Simulation summary

ZrNiSi in #62, r2SCAN-relaxed structure, b < a < c by PBEsol -> mean Fermi velocity 2.38 ×10⁵ m/s
N DB with three Ga back bonds near the Si3N4/GaN interfaces on the polar faces, 0.9 Å into the GaN from interface 2, the N face, (000-1), of GaN against Si3N4, total charge 0, reaction: N-H + H′2 → N-H′ + HH′ by r2SCAN+rVV10 (remark: one path at one site in one model; not checked against measurements) -> forward barrier 2.14 eV, reverse barrier 1.42 eV, reaction energy (final less initial state) 0.72 eV
the reaction CHOH* → HCO* + H* on Ru(10-11) by rev-vdW-DF2 (remark: not checked against measurements) -> reaction energy (each species adsorbed separately) -1.01 eV
H2O2 adsorbed on Rh(111) precovered with 6.0 CH3C per nm², 1.01 nm² cell by rev-vdW-DF2 -> shortest bond from adsorbate O to surface Rh 2.33 Å, O-H bond length within the adsorbate 1.00 Å, O-O bond length within the adsorbate 1.49 Å
the gas-phase dissociative electron attachment e⁻ + SiCl2(SH) → SiCl(SH) + Cl⁻ by r2SCAN-D4//ωB97X-D3(BJ) (remark: not checked against measurements) -> thermochemical threshold energy at 0 K -0.48 eV
interstitial H in a-InGaZnO4 cooled at a rate of 270 K ps⁻¹, averaged over samples by r2SCAN + transition-state theory (remark: a learned potential made the glass; the activation energy is too high, to judge by measurements) -> activation energy of the defect's diffusivity (charge +1, 100 to 400 °C) 1.27 eV
WSi2 in I4/mmm, Al on W's site by RPBE + defect scattering theory (remark: not checked against measurements; only the initial slope, as a whole at.% may add far less; may not be converged with the cell's size; spin-orbit coupling would change it) -> residual resistivity in the dilute limit (averaged over directions) 122 μΩ cm per at.%
zinc-blende InAs in F-43m, interstitial Cu, charge +1, no free-carrier scattering, 1e20 defects/cm³ by r2SCAN + T-matrix and Boltzmann transport (remark: this method missed its lab check on dopants that give free carriers; the defect's scattering is probably a little low; the host's gap nearly or wholly closes in this functional) -> lattice thermal conductivity at 300 K (with only the defect's force-constant change, as if it had no mass) 17.4 W/(m K)